Computed values

compound & symmetry & case & functional & remark & result \\
\hline
magnesium cobalt manganese oxide (MgCo$_3$Mn$_6$O$_{16}$) & P3m1, #156 & - & PBEsol & not the ground state; doubtful & magnetic moment per atom 1.04 μB per atom \\
SiGe$_7$ & P$\bar{4}$m2, #115 & -2% axial strain in the [110] direction & PBEsol & - & wavenumber of the lowest-lying optical phonon at the Brillouin zone centre (negative if imaginary) 66.45 1/cm \\
strontium titanium antimonide (SrTiSb) & I4/mmm, #139 & in the unit cell of SrScSb & LDA & - & computed energy band gap 0.00 eV \\
Ir$_4$Sb$_3$AsSe$_4$ & R3, #146 & - & PBEsol & - & static dielectric constant ε$_0$ 23.8 \\
GeCO$_2$Cl & C2/m, #12 & - & r2SCAN & - & crystallographic density D$_x$ 2.796 g/cm3; average nearest-neighbor distance ⟨d$_{NN}$⟩ 1.623 Å; a 6.066 Å; unit-cell edge length b 6.267 Å; unit-cell parameter c 9.554 Å; conventional unit cell angle β 95.92 ° \\
TiCoAl$_2$ intermetallic & P4/mmm, #123 & - & r2SCAN & - & E$_{form}$ -0.48 eV per atom \\
titanium tin sulfide (TiSnS$_4$) & I$\bar{4}$, #82 & - & PBEsol & doubtful & static dielectric constant ε$_0$ 12.4 \\
In2Al2P3Sb & R3m & on the lattice of Ga2Al2P3Sb & LDA & - & computed lowest direct bandgap 0.786 eV \\
ZrTiAu intermetallic & Imma, #74 & in the unit cell of ZrTiIr & HISS & - & computed energy band gap 0.00 eV \\
magnesium mercury selenide (MgHgSe$_2$) & C2/m, #12 & - & B3LYP & - & computed energy band gap 2.14 eV \\
strontium iridium cobalt silicide (SrIrCoSi$_2$) & I$\bar{4}$m2, #119 & - & r2SCAN & - & volume 17.2 Å³ per atom \\
TiV2S4Se2 & P-3m1 & - & rVV10 & - & wavenumber of the lowest-lying optical phonon at the Brillouin zone centre (negative if imaginary) 25.63 1/cm \\